1. w-AlN, scandium-vacancy pair (Sc_Al–Vac_N), charge -1, spin 1, about Cs symmetry, nucleus: Al with 3 N at 1.91 to 1.93 Å, 2.82 Å from the atom with the most spin: DD-PBE0 on HSE06 geometries (remark: the isotropic part lacks core polarization) isotropic hyperfine parameter a for ²⁷Al 124 MHz, ²⁷Al anisotropic hyperfine constant b (A∥ = a + 2b) 9.17 MHz
2. amorphous oxide with a metal composition of In:Ga:Zn = 2:3:1, Ga atom (bonded to 5 O at 1.89 to 2.04 Å), defect-free, quenched sample 8: HSE06 on r2SCAN geometries (remark: such values missed their lab check; a learned potential made the glass; the sign means little, as η is near 1) nuclear quadrupole coupling constant C_Q of ⁷¹Ga -17.0 MHz